Computed values

## CaMnIn4S8 in R3m, no. 160, In-site Ti (4-fold site), sublattice concentration 1/8
LDA results
remark: not the ground state; doubtful: it includes the strain energy of another functional's geometry
substitution energy E_sub: -1.0 eV

## Gd2OS2 in P21/c, (110) surface, 10.6 Å film
r²SCAN results
net magnetization: 2.8 μB/atom

## Mn2FePdNi8 in Amm2, no. 38
LDA results
density of states within about 0.4 eV of the Fermi energy: 1.037 states/eV per atom
spin polarization around the Fermi energy: -4.06 %
maximum site-projected spin moment: 3.330 μ_B

## CdAs2 in I4122, no. 98, As-site Pd, sublattice concentration 1/16
r2SCAN+D3(BJ)-ATM results
computed largest spacing between adjacent energy levels near the Fermi level: 0.496 eV
computed energy gap between occupied and unoccupied states: 0.000 eV
experiment: undoped CdAs2 (I4122): band gap = 1.0 eV (approximate value, crystalline)

## NiCu4, (110)-oriented slab, approximately 8 Å thick, {210} in cubic notation, with cobalt replacing the outermost copper
HSE06 results
density of states within about 0.2 eV of the Fermi energy: 0.264 states/eV per atom
spin polarization around the Fermi energy: -34.49 %
maximum site-projected spin moment: 2.439 μ_B

## Y4Ni2Ru2Ga in Cm
HSEsol results
remark: doubtful: it includes the strain energy of another functional's geometry
Y4Ni4Ga–Y4Ru4Ga mixing energy (C2/m endmembers as reference): -24.79 meV atom⁻¹

## K2Pb2Ge2O7 in P-3
r²SCAN results
a-axis lattice constant: 5.792 Å
unit-cell parameter c: 7.913 Å
theoretical density: 5.416 g cm⁻³
average nearest-neighbour interatomic distance: 1.986 Å
avg. distance from Pb to its 3 NNs: 2.209 Å

## ordered Mn2Ga0.5Al0.5 in Cmmm, no. 65, (100) surface plane, d_slab = 3.9 Å
HISS results
net magnetization: 2.6 μB/atom